Calculated properties

## trigonal Se (P3121)
PET-OMAD-S+D3(BJ) (machine-learned potential) results
remark: doubtful: it relaxed to a cell whose proportions differ from the given one's by over 8%
maximum phonon frequency at Γ (simulation cell): 226.8 1/cm

## Hf2SrBaO6 (P4/mmm)
SevenNet-0 (machine-learned potential) results
maximum phonon frequency at Γ (simulation cell): 785.5 1/cm

## beta-Ge3N4
GGA-PBE results
maximum phonon frequency at Γ (simulation cell): 867.1 1/cm

## BaSrCaReS6 (I-4)
PET-OMat-S (machine-learned potential) results
maximum phonon frequency at Γ (simulation cell): 399.2 1/cm

## CdBrCl (Cm)
DFT-LDA results
maximum phonon frequency at Γ (simulation cell): 231.0 1/cm
enthalpy of mixing ΔH_mix from the R-3m end members CdCl2 and CdBr2: 3.969 meV atom⁻¹

## Al2AsP (P-4m2)
LAK results
maximum phonon frequency at Γ (simulation cell): 420.8 1/cm
enthalpy of mixing ΔH_mix from the F-43m end members AlP and AlAs: 9.943 meV atom⁻¹

## Hf2Y2O7 (C2/m)
GGA-PBEsol results
maximum phonon frequency at Γ (simulation cell): 859.3 1/cm

## MgGeP2 (I-42d)
GGA-PBEsol results
maximum phonon frequency at Γ (simulation cell): 381.2 1/cm

## wurtzite ZnS (P63mc)
GGA-PBE results
maximum phonon frequency at Γ (simulation cell): 322.9 1/cm

## Al2LuLaO6 (Imm2)
MACE-MPA-0 (machine-learned potential) results
maximum phonon frequency at Γ (simulation cell): 730.1 1/cm

## Cd4Se3Te (Pmm2)
r2SCAN meta-GGA results
maximum phonon frequency at Γ (simulation cell): 184.2 1/cm

## InLaO3 (R-3c)
SevenNet-0 (machine-learned potential) results
maximum phonon frequency at Γ (simulation cell): 593.3 1/cm

## GaInAl2P4 (P-42m)
PBE+D3 results
maximum phonon frequency at Γ (simulation cell): 426.2 1/cm
enthalpy of mixing ΔH_mix from the P-43m end members In3GaP4 and Al3GaP4: 8.965 meV atom⁻¹

## GaAlO3 (R3c)
SevenNet-0 (machine-learned potential) results
maximum phonon frequency at Γ (simulation cell): 684.6 1/cm
enthalpy of mixing ΔH_mix from the R-3c end members Al2O3 and Ga2O3: 0.975 meV atom⁻¹

## GaInAsP (I212121)
GGA-PBEsol results
maximum phonon frequency at Γ (simulation cell): 335.2 1/cm
enthalpy of mixing ΔH_mix from the P-4m2 end members InGaAs2 and InGaP2: 3.294 meV atom⁻¹

## TaY2LaO7 (Cmcm)
MACE-MPA-0 (machine-learned potential) results
maximum phonon frequency at Γ (simulation cell): 855.6 1/cm

## zinc-blende SiSn
PET-OMAD-S (machine-learned potential) results
maximum phonon frequency at Γ (simulation cell): 346.8 1/cm

## Ga3AlP4 (P-43m)
GGA-PBEsol results
maximum phonon frequency at Γ (simulation cell): 430.1 1/cm
enthalpy of mixing ΔH_mix from the F-43m end members AlP and GaP: 3.193 meV atom⁻¹

## B4C2SeS, sheet
DFT-LDA results
maximum phonon frequency at Γ (simulation cell): 1023 1/cm

## ZnCdMg2O4 (Pmm2)
MACE-MPA-0 (machine-learned potential) results
maximum phonon frequency at Γ (simulation cell): 526.6 1/cm

## 3C-AlN
GGA-PBE results
maximum phonon frequency at Γ (simulation cell): 696.0 1/cm

## In4Sb2AsP (P-42m)
GGA-PBE results
maximum phonon frequency at Γ (simulation cell): 265.6 1/cm
enthalpy of mixing ΔH_mix from the P-43m end members In4As3P and In4Sb3P: 12.03 meV atom⁻¹

## B1 BaS
GGA-PBE results
maximum phonon frequency at Γ (simulation cell): 171.2 1/cm

## AlBP2 (P-4m2)
GGA-PBE results
maximum phonon frequency at Γ (simulation cell): 656.3 1/cm